Calculated properties

r²SCAN+rVV10 predicts that EtOH adsorbed on bare GaSb(110) (coverage 0.63 per nm², intact) has a shortest bond from adsorbate O to surface Ga of 2.11 Å, a largest change in C-O bond length on adsorption of 0.027 Å and a largest change in O-H bond length on adsorption of 0.016 Å.

r²SCAN+rVV10 predicts that W(CO)₆/fluorinated β-Ga₂O₃(010) (F_t 2.9 nm⁻², F_br 8.7 nm⁻²) (molecularly adsorbed at 0.73 per nm²) (remark: the surface is metastable, as it has a lower form) has a shortest bond from adsorbate O to surface Ga of 2.35 Å, a largest change in W-C bond length on adsorption of -0.046 Å and a largest change in C-O bond length on adsorption of 0.015 Å.

r²SCAN+rVV10 predicts that CO₂ on the bare GaN(101̄0) surface (molecularly adsorbed at 1.01 per nm²) has a shortest bond from adsorbate O to surface Ga of 2.08 Å, a shortest bond from adsorbate C to surface N of 1.39 Å and a largest change in C-O bond length on adsorption of 0.130 Å.